DFT results

* HfSiO4 [I41/amd], La on Hf's site next to interstitial H: HSE06 complex binding energy (p-type limit, EF = Ev, positive means attraction) 0.13 eV, complex binding energy (EF = Ev + Eg/2, positive means attraction) 0.51 eV, complex binding energy (n-type limit, EF = Ec, positive means attraction) -0.07 eV, complex binding energy (neutral pair from neutral constituents, positive means attraction) 6.09 eV
* beta-gallium oxide, Si–S defect pair (Si_Ga–S_O): r²SCAN complex binding energy ((S_O-Si_Ga)³⁺ from S_O²⁺ + Si_Ga⁺, positive means attraction) -1.23 eV, complex binding energy ((S_O-Si_Ga)⁺ from S_O⁰ + Si_Ga⁺, positive means attraction) -0.48 eV
* ordered Hf0.5Zr0.5O2 [No. 7], Sr–Sc defect pair (Sr_Hf–Sc_Hf), alloy in an ordered configuration: r²SCAN complex binding energy ((Sc_Hf-Sr_Hf)⁰ from Sc_Hf⁰ + Sr_Hf⁰, positive means attraction) 0.71 eV, complex binding energy ((Sc_Hf-Sr_Hf)⁻ from Sc_Hf⁻ + Sr_Hf⁰, positive means attraction) 0.58 eV, complex binding energy ((Sc_Hf-Sr_Hf)³⁻ from Sc_Hf⁻ + Sr_Hf²⁻, positive means attraction) -0.24 eV
* h-BN [P63/mmc], C on N's site next to Mg on B's site: PBE0 (remark: C_N–Mg_B(-1) has rearranged away from the named sites) complex binding energy ((C_N-Mg_B)⁻ from C_N⁰ + Mg_B⁻, positive means attraction) 0.66 eV
* hafnium oxide (HfO2) [No. 29], Ta–Al defect pair (Ta_Hf–Al_Hf): HSE06 (remark: some electrons of Al_Hf–Ta_Hf(-8) may be the host's own; Al_Hf–Ta_Hf(-8) may not be converged; some electrons of Ta_Hf(-5) may be the host's own; Ta_Hf(-5) may not be converged) complex binding energy ((Al_Hf-Ta_Hf)⁸⁻ from Al_Hf⁻ + Ta_Hf⁵⁻ + 2 e⁻, positive means attraction) -0.05 eV
* C [Fd-3m], Al on C's site next to Si on C's site: r²SCAN complex binding energy ((Al_C-Si_C)⁺ from Al_C⁺ + Si_C⁰, positive means attraction) 0.78 eV, complex binding energy ((Al_C-Si_C)⁰ from Al_C⁰ + Si_C⁰, positive means attraction) -1.46 eV, complex binding energy ((Al_C-Si_C)⁻ from Al_C⁻ + Si_C⁰, positive means attraction) -3.65 eV
* monoclinic zirconia [No. 14], F–Ga defect pair (F_i–Ga_Zr): r²SCAN (remark: the host may rearrange around F_i(0); F_i can rearrange into a lower defect) complex binding energy ((Ga_Zr-F_i)⁰ from Ga_Zr⁰ + F_i⁰, positive means attraction) 1.87 eV
* sapphire (alumina), Si–Hf defect pair (Si_Al–Hf_Al): PBE0 (remark: Hf_Al–Si_Al(-4) can rearrange into a lower defect; some electrons of Hf_Al–Si_Al(-4) may be the host's own; some electrons of Si_Al(-3) may be the host's own) complex binding energy ((Hf_Al-Si_Al)⁴⁻ from Hf_Al⁻ + Si_Al³⁻, positive means attraction) 2.19 eV
* gallium nitride (GaN), F–Al defect pair (F_N–Al_Ga): HSE06 complex binding energy ((Al_Ga-F_N)²⁺ from Al_Ga⁰ + F_N²⁺, positive means attraction) 0.02 eV, complex binding energy ((Al_Ga-F_N)⁰ from Al_Ga⁰ + F_N⁰, positive means attraction) 0.26 eV
* α-quartz SiO2 [P3221], C on O's site next to C on O's site: PBE0 complex binding energy ((C_O-C_O)⁰ from C_O⁰ + C_O⁰, positive means attraction) 4.70 eV, complex binding energy ((C_O-C_O)⁻ from C_O⁻ + C_O⁰, positive means attraction) 3.89 eV
* sinoite (disilicon dinitride oxide), vacancy–C defect pair (V_N–C_N): HSE06 (remark: C_N–v_N can rearrange into a lower defect; v_N can rearrange into a lower defect) complex binding energy (n-type limit, EF = Ec, positive means attraction) -0.85 eV
* 4H-SiC [P63mc], F on C's site next to Si on C's site: HSE06 complex binding energy (p-type limit, EF = Ev, positive means attraction) -0.06 eV, complex binding energy (EF = Ev + Eg/2, positive means attraction) 1.42 eV, complex binding energy (n-type limit, EF = Ec, positive means attraction) 1.51 eV, complex binding energy (neutral pair from neutral constituents, positive means attraction) 1.51 eV
* zinc oxide (ZnO), N–Mg defect pair (N_O–Mg_Zn): PBE0 (remark: the host may rearrange around Mg_Zn–N_O(+3); the host may rearrange around N_O(+3)) complex binding energy ((Mg_Zn-N_O)³⁺ from Mg_Zn⁰ + N_O³⁺, positive means attraction) -0.19 eV
* cubic Sc2O3 [Ia-3], N on O's site next to a vacancy of O: r²SCAN complex binding energy ((N_O-V_O)⁴⁺ from N_O²⁺ + V_O²⁺, positive means attraction) -0.44 eV, complex binding energy ((N_O-V_O)²⁺ from N_O⁰ + V_O²⁺, positive means attraction) 0.29 eV, complex binding energy ((N_O-V_O)⁺ from N_O⁻ + V_O²⁺, positive means attraction) 0.84 eV, complex binding energy ((N_O-V_O)⁰ from N_O⁻ + V_O⁺, positive means attraction) 0.40 eV, complex binding energy ((N_O-V_O)⁻ from N_O⁻ + V_O⁰, positive means attraction) 0.07 eV
* zinc-blende GaAs [F-43m], Ga on As's site next to Ga on As's site: HSE06 complex binding energy (p-type limit, EF = Ev, positive means attraction) 0.61 eV, complex binding energy (EF = Ev + Eg/2, positive means attraction) 0.70 eV, complex binding energy (n-type limit, EF = Ec, positive means attraction) -0.56 eV, complex binding energy (neutral pair from neutral constituents, positive means attraction) 0.73 eV
* anatase titanium dioxide, N–F defect pair (N_O–F_O): HSE06 (remark: F_O–N_O(+6) has rearranged away from the named sites; F_O–N_O(+6) may not be converged) complex binding energy (EF = Ev + Eg/2, positive means attraction) -0.17 eV
* bixbyite indium oxide, vacancy–vacancy defect pair (V_O–V_In): HSE06 (remark: the host may rearrange around v_In–v_O(+3); v_In(+2) can rearrange into a lower defect; the host may rearrange around v_In(+2)) complex binding energy (Fermi level at the host's own trapped hole's level, positive means attraction) 0.38 eV
* IGZO (InGaZnO4) [No. 10], vacancy–Ga defect pair (V_In–Ga_Zn), alloy in an ordered configuration: HSE06 (remark: Ga_Zn–v_In(+2) can rearrange into a lower defect; the host may rearrange around Ga_Zn–v_In(+2); a lower state of Ga_Zn–v_In(+2) may be missing; Ga_Zn–v_In can rearrange into a lower defect; the host may rearrange around v_In(0)) complex binding energy ((Ga_Zn-V_In)²⁺ from Ga_Zn⁺ + V_In⁰ + h⁺, positive means attraction) 0.57 eV
* zinc selenide (ZnSe), vacancy–N defect pair (V_Zn–N_Se): HSE06 (remark: the host may rearrange around N_Se–v_Zn(0); N_Se–v_Zn can rearrange into a lower defect) complex binding energy (neutral pair from neutral constituents, positive means attraction) 0.82 eV
* magnesium oxide (MgO), Na–F defect pair (Na_Mg–F_O): PBE0 complex binding energy ((F_O-Na_Mg)⁰ from F_O⁺ + Na_Mg⁻, positive means attraction) 0.78 eV
* silicon (Si), Ni–Sn defect pair (Ni_i–Sn_Si): HSE06 complex binding energy ((Sn_Si-Ni_i)⁺ from Sn_Si⁰ + Ni_i⁰ + h⁺, positive means attraction) 0.02 eV
* cubic Y2O3 [Ia-3], Zr on Y's site next to Zr on Y's site: HSE06 complex binding energy (Fermi level at the host's own trapped hole's level, positive means attraction) -0.31 eV, complex binding energy (EF = Ev + Eg/2, positive means attraction) -0.31 eV, complex binding energy (n-type limit, EF = Ec, positive means attraction) -0.08 eV, complex binding energy (neutral pair from neutral constituents, positive means attraction) 0.28 eV
* wurtzite AlN [P63mc], Be on Al's site next to a vacancy of Al: PBE0 (remark: Be_Al–v_Al can rearrange into a lower defect; v_Al can rearrange into a lower defect) complex binding energy ((Be_Al-V_Al)⁰ from Be_Al⁰ + V_Al⁰, positive means attraction) 0.72 eV, complex binding energy ((Be_Al-V_Al)⁻ from Be_Al⁻ + V_Al⁰, positive means attraction) 0.19 eV, complex binding energy ((Be_Al-V_Al)²⁻ from Be_Al⁻ + V_Al⁻, positive means attraction) -0.07 eV, complex binding energy ((Be_Al-V_Al)³⁻ from Be_Al⁻ + V_Al²⁻, positive means attraction) -0.52 eV